DFT results

1. second transition state (TS2) in the mechanism by which HCl cleaves the Ga–P bond of Ga(OH)2(H2O)-PH2 (a cluster representing GaP) in water, 3 further explicit waters, etchant at 1 mol/L, its parts already together, a path on which the metal first binds the new group; at this point: 3 H transfers: ωB97M-V/SMD//B3LYP-D4 Wiberg bond index of the Ga–P bond to the leaving group 0.75, IAO charge on the central Ga atom 1.02 e, q_IAO(leaving P) 0.02 e
2. second intermediate along the pathway by which HF breaks the Ga–P bond of GaCl2(H2O)-PH2 (a cluster representing GaP) in water, 3 further explicit waters, etchant at 1 mol/L, a path on which the metal first binds the new group; at this point: with the bond whole and a new group other than water on the metal: ωB97M-V/SMD//B3LYP-D4 Wiberg bond index of the Ga–P bond to the leaving group 0.53, IAO charge on the central Ga atom 0.94 e, q_IAO(leaving P) 0.27 e, Wiberg bond order of the new Ga–F bond 0.48
3. first intermediate on the reaction profile for Ga-P bond breaking in water with HF as the etchant (GaP represented by the Ga(OH)2(H2O)-PH2 cluster), 4 further explicit waters, etchant at 1 mol/L, a path on which the metal first binds the new group; at this point: with the bond whole and no new group other than water on the metal: ωB97M-V/SMD//B3LYP-D4 Wiberg bond index of the Ga–P bond to the leaving group 0.68, IAO charge on the central Ga atom 1.22 e, q_IAO(leaving P) 0.32 e
4. the first intermediate in the aqueous oxidation of the Ga-P bond of Ga(OH)2(H2O)-PH2 (a cluster model of GaP) by Br2, 3 further explicit waters, etchant at 1 mol/L, multistep oxidation; at this point: with the bond whole and no new group other than water on the metal after the oxidant has split: ωB97M-V/SMD//B3LYP-D4 Wiberg bond index of the Ga–P bond to the leaving group 0.58, IAO charge on the central Ga atom 1.23 e, q_IAO(leaving P) 0.43 e
5. first transition state for Ga–P bond cleavage in GaCl2(H2O)-PH2 (GaP cluster model) by HCl in water, 3 further explicit waters, etchant at 1 mol/L, its parts already together, a path on which the metal first binds the new group; at this point: H transfer: ωB97M-V/SMD//B3LYP-D4 Wiberg bond index of the Ga–P bond to the leaving group 0.81, IAO charge on the central Ga atom 0.86 e, q_IAO(leaving P) 0.04 e
6. intermediate in the aqueous cleavage of the Ga-P bond of Ga(OH)2(H2O)-PH2 (a cluster model of GaP) by water, no further explicit waters, etchant at 1 mol/L, hydrolysis; at this point: with the bond whole and no new group other than water on the metal: ωB97M-V/SMD//B3LYP-D4 Wiberg bond index of the Ga–P bond to the leaving group 0.60, IAO charge on the central Ga atom 1.23 e, q_IAO(leaving P) 0.28 e
7. first transition state for Ga–P bond cleavage in Ga(OH)2(H2O)-PH2 (GaP cluster model) by HF in water, 6 further explicit waters, etchant at 1 mol/L, a path on which the metal first binds the new group; at this point: Ga-F forms: ωB97M-V/SMD//B3LYP-D4 Wiberg bond index of the Ga–P bond to the leaving group 0.97, IAO charge on the central Ga atom 1.09 e, q_IAO(leaving P) -0.20 e, WBI of the forming Ga–F bond 0.18
8. first intermediate on the reaction profile for Ga-P bond breaking in water with HBr as the etchant (GaP represented by the Ga(OH)2(H2O)-PH2 cluster), 3 further explicit waters, etchant at 1 mol/L, its parts already together, a path on which the metal first binds the new group; at this point: with the bond whole and a new group other than water on the metal: ωB97M-V/SMD//B3LYP-D4 Wiberg bond index of the Ga–P bond to the leaving group 0.95, IAO charge on the central Ga atom 0.89 e, q_IAO(leaving P) -0.20 e, Wiberg bond order of the new Ga–Br bond 0.85
9. second transition state for hydrolysis of the Ga–P bond in the GaP cluster model GaCl2(H2O)-PH2 in water, 3 further explicit waters, in pure water, hydrolysis; at this point: Ga-P breaks: ωB97M-V/SMD//B3LYP-D4 Wiberg bond index of the Ga–P bond to the leaving group 0.27, IAO charge on the central Ga atom 0.96 e, q_IAO(leaving P) 0.14 e
10. first intermediate on the reaction profile for Ga-P bond breaking in water with HCl as the etchant (GaP represented by the Ga(OH)2(H2O)-PH2 cluster), 3 further explicit waters, etchant at 1 mol/L, its parts already together, a path on which the metal first binds the new group; at this point: with the bond whole and a new group other than water on the metal: ωB97M-V/SMD//B3LYP-D4 Wiberg bond index of the Ga–P bond to the leaving group 0.95, IAO charge on the central Ga atom 0.95 e, q_IAO(leaving P) -0.21 e, Wiberg bond order of the new Ga–Cl bond 0.80
11. first intermediate on the reaction profile for Ga-P bond breaking in water with HBr as the etchant (GaP represented by the GaCl2(H2O)-PH2 cluster), 3 further explicit waters, etchant at 1 mol/L, its parts already together, a path on which the metal first binds the new group; at this point: with the bond whole and no new group other than water on the metal: ωB97M-V/SMD//B3LYP-D4 Wiberg bond index of the Ga–P bond to the leaving group 0.71, IAO charge on the central Ga atom 0.90 e, q_IAO(leaving P) 0.32 e
12. the second transition state in the aqueous cleavage of the Ga-P bond of Ga(OH)2(H2O)-PH2 (a cluster model of GaP) by HF, 6 further explicit waters, etchant at 1 mol/L, a path on which the metal first binds the new group; at this point: 2 H transfers: ωB97M-V/SMD//B3LYP-D4 Wiberg bond index of the Ga–P bond to the leaving group 0.79, IAO charge on the central Ga atom 1.20 e, q_IAO(leaving P) 0.04 e